First-principles data

## single In adatom at a close-packed step on the Ag(100) surface
transition-state theory on r2SCAN+rVV10 results
remark: this method missed its lab check on barriers
rate per path of descending the step by a hop (25 °C): 2500 s⁻¹
rate per path of descending the step by a hop (100 °C): 160000 s⁻¹
rate per path of descending the step by a hop (250 °C): 1.8e+07 s⁻¹
rate per path of descending the step by a hop (400 °C): 2.4e+08 s⁻¹